DFT results

SiPN3 (P21), holes by HSE06+SOC => highest power factor normalised by the relaxation time at 300 K 18 ×10¹⁰ W/(m K² s), highest power factor normalised by the relaxation time at 600 K 41 ×10¹⁰ W/(m K² s), highest power factor normalised by the relaxation time at 900 K 56 ×10¹⁰ W/(m K² s)
TiS2 (No. 166), conduction-band electrons by r²SCAN+SOC (remark: The undoped crystal's own electrons and holes change the coefficient by 10 μV/K or more up to 10¹⁹ per cm³ at 300 K, up to 10²⁰ at 600 K and up to 10²⁰ at 900 K, and the second set's often at heavier doping and lower temperature too. Those values, of which some even have their sign reversed, hang on the gap, and on giving electrons and holes the same relaxation time. r2SCAN usually makes a gap too narrow. HSE06 gives these bands a gap of 0.61 eV) => highest power factor normalised by the relaxation time at 300 K 21 ×10¹⁰ W/(m K² s), highest power factor normalised by the relaxation time at 600 K 59 ×10¹⁰ W/(m K² s), highest power factor normalised by the relaxation time at 900 K 88 ×10¹⁰ W/(m K² s)
Ba2Nb2O7 (No. 12), p-type transport by HSE06+SOC => highest power factor normalised by the relaxation time at 300 K 9.8 ×10¹⁰ W/(m K² s), highest power factor normalised by the relaxation time at 600 K 13 ×10¹⁰ W/(m K² s), highest power factor normalised by the relaxation time at 900 K 14 ×10¹⁰ W/(m K² s)
MgCrO4 (No. 12), p-type transport by r²SCAN+SOC (remark: The holes are so heavy that they may hop rather than move in bands, which the calculation assumes) => highest power factor normalised by the relaxation time at 300 K 11 ×10¹⁰ W/(m K² s), highest power factor normalised by the relaxation time at 600 K 12 ×10¹⁰ W/(m K² s), highest power factor normalised by the relaxation time at 900 K 13 ×10¹⁰ W/(m K² s)
Th2O(PO4)2 (No. 64), conduction-band electrons by r²SCAN+SOC (remark: The electrons are so heavy that they may hop rather than move in bands, which the calculation assumes) => highest power factor normalised by the relaxation time at 300 K 6.5 ×10¹⁰ W/(m K² s), highest power factor normalised by the relaxation time at 600 K 8.0 ×10¹⁰ W/(m K² s), highest power factor normalised by the relaxation time at 900 K 7.2 ×10¹⁰ W/(m K² s)
Ca(HSeO3)2·H2O (No. 2), p-type transport by HSE06+SOC (remark: The holes are so heavy that they may hop rather than move in bands, which the calculation assumes) => highest power factor normalised by the relaxation time at 300 K 5.9 ×10¹⁰ W/(m K² s), highest power factor normalised by the relaxation time at 600 K 4.7 ×10¹⁰ W/(m K² s), highest power factor normalised by the relaxation time at 900 K 4.9 ×10¹⁰ W/(m K² s)
Ca2BiSbO6 (No. 146), conduction-band electrons by r²SCAN+SOC => highest power factor normalised by the relaxation time at 300 K 11 ×10¹⁰ W/(m K² s), highest power factor normalised by the relaxation time at 600 K 30 ×10¹⁰ W/(m K² s), highest power factor normalised by the relaxation time at 900 K 43 ×10¹⁰ W/(m K² s)
AgCu2TaS4 (No. 111), p-type transport by r²SCAN+SOC => highest power factor normalised by the relaxation time at 300 K 11 ×10¹⁰ W/(m K² s), highest power factor normalised by the relaxation time at 600 K 30 ×10¹⁰ W/(m K² s), highest power factor normalised by the relaxation time at 900 K 43 ×10¹⁰ W/(m K² s)
ordered SnTe0.2Se0.8 (No. 12), p-type transport by HSE06+SOC => highest power factor normalised by the relaxation time at 300 K 21 ×10¹⁰ W/(m K² s), highest power factor normalised by the relaxation time at 600 K 59 ×10¹⁰ W/(m K² s), highest power factor normalised by the relaxation time at 900 K 95 ×10¹⁰ W/(m K² s)
CuAlSiSe4 (No. 82), p-type transport by HSE06+SOC => highest power factor normalised by the relaxation time at 300 K 36 ×10¹⁰ W/(m K² s), highest power factor normalised by the relaxation time at 600 K 58 ×10¹⁰ W/(m K² s), highest power factor normalised by the relaxation time at 900 K 61 ×10¹⁰ W/(m K² s)
S4I2O15 (No. 1), conduction-band electrons by HSE06+SOC => highest power factor normalised by the relaxation time at 300 K 22 ×10¹⁰ W/(m K² s), highest power factor normalised by the relaxation time at 600 K 29 ×10¹⁰ W/(m K² s), highest power factor normalised by the relaxation time at 900 K 33 ×10¹⁰ W/(m K² s)
2H-BaNiO3 (No. 194), p-type transport by r²SCAN+U+SOC => highest power factor normalised by the relaxation time at 300 K 21 ×10¹⁰ W/(m K² s), highest power factor normalised by the relaxation time at 600 K 42 ×10¹⁰ W/(m K² s), highest power factor normalised by the relaxation time at 900 K 49 ×10¹⁰ W/(m K² s)
zircon-type ScAsO4 (No. 141), conduction-band electrons by r²SCAN+SOC => maximum PF/τ at 300 K with a Seebeck coefficient of at least 100 μV/K in magnitude 3.1 ×10¹⁰ W/(m K² s), maximum PF/τ at 600 K with a Seebeck coefficient of at least 100 μV/K in magnitude 20 ×10¹⁰ W/(m K² s)
ZnBe3O4 (No. 121), p-type transport by HSE06+SOC => highest power factor normalised by the relaxation time at 300 K 18 ×10¹⁰ W/(m K² s), highest power factor normalised by the relaxation time at 600 K 52 ×10¹⁰ W/(m K² s), highest power factor normalised by the relaxation time at 900 K 73 ×10¹⁰ W/(m K² s)
Be2Si2As3P (C2), electrons by HSE06+SOC => highest power factor normalised by the relaxation time at 300 K 8.0 ×10¹⁰ W/(m K² s), highest power factor normalised by the relaxation time at 600 K 28 ×10¹⁰ W/(m K² s), highest power factor normalised by the relaxation time at 900 K 57 ×10¹⁰ W/(m K² s)
Ag2HgSiSe2S2 (C2), electrons by HSE06+SOC => maximum PF/τ at 600 K with a Seebeck coefficient of at least 100 μV/K in magnitude 4.7 ×10¹⁰ W/(m K² s), maximum PF/τ at 900 K with a Seebeck coefficient of at least 100 μV/K in magnitude 10 ×10¹⁰ W/(m K² s)
CaAl2Si2-type BaMg2As2 (P-3m1), holes by r²SCAN+SOC => highest power factor normalised by the relaxation time at 300 K 8.3 ×10¹⁰ W/(m K² s), highest power factor normalised by the relaxation time at 600 K 32 ×10¹⁰ W/(m K² s), highest power factor normalised by the relaxation time at 900 K 62 ×10¹⁰ W/(m K² s)
CsAs4F13 (No. 82), conduction-band electrons by HSE06+SOC => highest power factor normalised by the relaxation time at 300 K 8.8 ×10¹⁰ W/(m K² s), highest power factor normalised by the relaxation time at 600 K 13 ×10¹⁰ W/(m K² s), highest power factor normalised by the relaxation time at 900 K 12 ×10¹⁰ W/(m K² s)
AgIn(SO4)2 (No. 12), p-type transport by r²SCAN+SOC (remark: The holes are so heavy that they may hop rather than move in bands, which the calculation assumes) => highest power factor normalised by the relaxation time at 300 K 12 ×10¹⁰ W/(m K² s), highest power factor normalised by the relaxation time at 600 K 11 ×10¹⁰ W/(m K² s), highest power factor normalised by the relaxation time at 900 K 9.6 ×10¹⁰ W/(m K² s)
Ba3BN3 (P4/mmm), electrons by r²SCAN+SOC (remark: The undoped crystal's own electrons and holes change the coefficient by 10 μV/K or more up to 10¹⁸ per cm³ at 900 K, and the second set's often at heavier doping and lower temperature too. Those values hang on the gap, and on giving electrons and holes the same relaxation time. r2SCAN usually makes a gap too narrow. HSE06 gives these bands a gap of 1.31 eV) => maximum PF/τ at 300 K with a Seebeck coefficient of at least 100 μV/K in magnitude 3.6 ×10¹⁰ W/(m K² s), maximum PF/τ at 600 K with a Seebeck coefficient of at least 100 μV/K in magnitude 11 ×10¹⁰ W/(m K² s)
churchite-type YPO4·2H2O, p-type transport by HSE06+SOC (remark: The holes are so heavy that they may hop rather than move in bands, which the calculation assumes) => highest power factor normalised by the relaxation time at 300 K 13 ×10¹⁰ W/(m K² s), highest power factor normalised by the relaxation time at 600 K 18 ×10¹⁰ W/(m K² s), highest power factor normalised by the relaxation time at 900 K 20 ×10¹⁰ W/(m K² s)
Sr5Bi3F (No. 140), conduction-band electrons by r²SCAN+SOC (remark: The undoped crystal's own electrons and holes change the coefficient by 10 μV/K or more up to 10¹⁸ per cm³ at 300 K, up to 10¹⁹ at 600 K and up to 10²⁰ at 900 K, and the second set's often at heavier doping and lower temperature too. Those values, of which some even have their sign reversed, hang on the gap, and on giving electrons and holes the same relaxation time. r2SCAN usually makes a gap too narrow. HSE06 gives these bands a gap of 0.01 eV) => highest power factor normalised by the relaxation time at 300 K 7.4 ×10¹⁰ W/(m K² s), highest power factor normalised by the relaxation time at 600 K 18 ×10¹⁰ W/(m K² s), highest power factor normalised by the relaxation time at 900 K 25 ×10¹⁰ W/(m K² s)
Zn4B6O12Se (No. 217), p-type transport by r²SCAN+SOC => highest power factor normalised by the relaxation time at 300 K 16 ×10¹⁰ W/(m K² s), highest power factor normalised by the relaxation time at 600 K 21 ×10¹⁰ W/(m K² s), highest power factor normalised by the relaxation time at 900 K 22 ×10¹⁰ W/(m K² s)
SrSnOTe (Pnma), electrons by r²SCAN+SOC => highest power factor normalised by the relaxation time at 300 K 15 ×10¹⁰ W/(m K² s), highest power factor normalised by the relaxation time at 600 K 44 ×10¹⁰ W/(m K² s), highest power factor normalised by the relaxation time at 900 K 70 ×10¹⁰ W/(m K² s)